DFT results

[PBEsol ΔSCF on r²SCAN+rVV10 geometries] Ru(0001), with a quarter layer of O in hcp hollows (2×2), Si atom (in Cl4Si2; bonded to 2 Cl and Si, and to O of the surface) of reacted Si2Cl6 (split into Cl4Si2 (on O and Ru) and 2 × Cl (on Ru)), coverage 0.99 per nm² (remark: not checked against measurements; other products may be lower): Si 2p3/2 XPS chemical shift vs. Si bonded to 3 Cl and Si in Si2Cl6 vapor with the adsorbate-free substrate's work function added = -2.41 eV
[RPBE ΔSCF on r²SCAN+rVV10 geometries] bare Mo(110), Si atom (in ClSi; bonded to Cl, and to 4 Mo of the surface; one of 2 alike) of reacted Si2Cl6 (split into 2 × ClSi (on Mo) and 4 × Cl (on Mo)), coverage 0.89 per nm² (remark: not checked against measurements; other products may be lower): Si 2p3/2 XPS chemical shift vs. Si bonded to 3 Cl and Si in Si2Cl6 vapor with the adsorbate-free substrate's work function added = -5.03 eV
[HSE06 ΔSCF on r²SCAN+rVV10 geometries] pristine am-InGaZnO4 surface, Si atom (in C6H16NSi; bonded to 2 H and N, and to O of the surface) of reacted SiH3(NiPr2) (split into C6H16NSi (on Ga and O) and H (on Zn)), coverage = 0.86/nm2 (remark: not checked against measurements; one small patch, and a learned potential made the glass; other products may be lower): Si 2p3/2 photoelectron binding-energy shift ΔEb, taking Si bonded to 3 H and N in gaseous SiH3(NiPr2) as zero = 1.26 eV
[HSE06 ΔSCF on r²SCAN+rVV10 geometries] amorphous Al2O3 with 7.2 F per nm², Si atom (in F3Si; bonded to 3 F, and to O and F of the surface) of reacted SiF4 (split into F3Si (on Al, F and O) and F (on Al)), coverage 0.90 per nm² (remark: not checked against measurements; one small patch, and a learned potential made the glass; the surface is metastable, as it has a lower form; other products may be lower): silicon 2p3/2 core-electron binding energy shift (ΔCEBE) from Si bonded to 4 F in gaseous SiF4 = -0.90 eV
[r²SCAN ΔSCF on r²SCAN+rVV10 geometries] (101)-oriented α-cristobalite SiO2 with 4.9 × 10¹⁴ surface F atoms/cm², Si atom (bonded to N and 3 C) of intact adsorbed SiMe3(NMe2), coverage = 0.61/nm2 (remark: not checked against measurements): Si 2p3/2 binding energy minus that of Si coordinated by one N and 3 C in gas-phase N-(trimethylsilyl)dimethylamine = 1.31 eV, initial-state part of the Si 2p3/2 shift (relative to Si bonded to N and 3 C in gaseous SiMe3(NMe2)) = 1.95 eV, final-state (screening) part of the Si 2p3/2 shift (relative to Si bonded to N and 3 C in gaseous SiMe3(NMe2)) = -0.64 eV
[RPBE ΔSCF on r²SCAN+rVV10 geometries] clean RuAl(110), Si atom (in SiH; bonded to H, and to 2 Ru of the surface; one of 2 alike) of reacted Si2H6 (split into 2 × SiH (on Ru) and 4 × H (on Ru)), coverage = 1.00/nm2 (remark: not checked against measurements; other products may be lower): Si 2p3/2 XPS chemical shift vs. Si bonded to 3 H and Si in Si2H6 vapor with the adsorbate-free substrate's work function added = -2.80 eV
[RPBE ΔSCF on r²SCAN+rVV10 geometries] clean (010)-oriented NiSi surface (Pnma convention, b shorter than a and c), Si atom (in H7NSi3; bonded to 2 H and N, and to Si and Ni of the surface) of reacted trisilylamine (split into H7NSi3 (on Ni and Si), H (on Si) and H (on Ni)), coverage = 0.89/nm2 (remark: not checked against measurements; the thin slab distorts; the surface is metastable, as it has a lower form; other products may be lower): ΔBE(Si 2p3/2) vs. Si bonded to 3 H and N in SiH3(NSi2H6)(g) (adsorbate-free surface work function added) = -1.90 eV
[r²SCAN ΔSCF on r²SCAN+rVV10 geometries] bare Cu(111), Si atom (bonded to 2 H and 2 Cl, and to 2 Cu of the surface) of intact adsorbed SiH2Cl2, coverage 1.14 per nm² (remark: not checked against measurements): vacuum-referenced Si 2p3/2 binding-energy shift (work function of the adsorbate-free surface added) vs. gas-phase SiH2Cl2 (Si bonded to 2 H and 2 Cl) = -2.59 eV, initial-state Si 2p3/2 binding-energy shift vs. Si bound to 2 H and 2 Cl in SiH2Cl2(g), with the adsorbate-free surface's work function added = 0.78 eV, final-state (screening) part of the Si 2p3/2 shift (relative to Si bonded to 2 H and 2 Cl in gaseous SiH2Cl2, after adding the adsorbate-free surface's work function) = -3.37 eV